Simulation summary

| Crystal | Symmetry | Case | Functional | Remark | Result | measured |
|---|---|---|---|---|---|---|
| Hf3NbAl12 | Im-3m | - | r²SCAN | - | heat of formation -0.38 eV per atom | - |
| YRh2GaSi | P4/nmm | - | r²SCAN | - | mean density of states in a window of roughly ±0.2 eV centred on E_F 0.608 states/eV per atom; polycrystalline shear modulus in the Voigt-Reuss-Hill approximation 44.00 GPa; isotropic Young's modulus in the Voigt–Reuss–Hill (VRH) scheme 120.7 GPa; single-crystal elastic constant C11 195.9 GPa; single-crystal elastic constant C12 136.3 GPa; single-crystal elastic constant C13 135.8 GPa | - |
| La2OIBr | C2/m | - | r2SCAN+D3(BJ) | - | mean distance between the La site and its first-shell neighbors 2.393 Å | - |
| CsRbPdC2 | P3m1 | - | HSE | - | calculated bandgap energy 2.55 eV | - |
| Sc3Hf2TaRu6 | Cmmm | - | SevenNet-l3i5 (machine-learned potential) | without LO-TO splitting | highest phonon wavenumber at q = 0 (without LO–TO splitting) 278 cm^-1 | - |
| Bi2Te3-type In2Te3 | - | pressurized to 1 GPa | LDA | - | mean density of states in a window of roughly ±0.2 eV centred on E_F 0.299 states/eV per atom | - |
| NbW3NiSi7 | Pmm2 | - | GGA-PBEsol | - | heat of formation 0.03 eV per atom | - |
| Cs3NbO4 | Imm2 | +0.75% biaxial strain in the (001) plane | HSE | - | m_e* 0.54 m_0 | - |
| CdS | P3m1 | - | HSE | - | calculated direct band gap 2.136 eV | CdS (hexagonal, P63mc): band gap = 2.42 eV |
| PbMn2Cl6 | P-31m | - | PBEsol+DMFT | - | max. long-lived d moment (PM state) 4.850 μB; maximum instantaneous local moment of a d shell 4.865 μB | - |
| SrMg2Zn2 | I4/mmm | - | PET-OMat-S (machine-learned potential) | - | polycrystalline shear modulus in the Voigt-Reuss-Hill approximation 12.43 GPa; isotropic Young's modulus in the Voigt–Reuss–Hill (VRH) scheme 33.07 GPa; single-crystal elastic constant C11 38.00 GPa; single-crystal elastic constant C12 35.02 GPa; single-crystal elastic constant C13 22.15 GPa; single-crystal elastic constant C33 57.71 GPa | - |
| Mn5Ni | Amm2 | - | LDA | doubtful: it includes the strain energy of another functional's geometry | heat of formation -0.04 eV per atom | - |
| TiNbMo14 | Cmmm | - | PET-MAD-S 1.6 (machine-learned potential) | - | polycrystalline shear modulus in the Voigt-Reuss-Hill approximation 91.63 GPa; isotropic Young's modulus in the Voigt–Reuss–Hill (VRH) scheme 232.6 GPa; polycrystalline Poisson's ratio ν (Hill average) 0.269; polycrystalline longitudinal sound velocity 5.471 km/s; isotropic aggregate V_S 3.074 km/s; Debye characteristic temperature from elastic data 405.1 K | - |
| B2CSe | I-42d | - | AM05 | - | calculated bandgap energy 0.61 eV | - |
| Pt2PdCo3 | P3m1 | - | LDA | - | net magnetic moment μ 1.03 μB/atom | - |
| FeRh2Se4 | P-1 | - | LDA | - | net magnetic moment μ 0.00 μB/atom | - |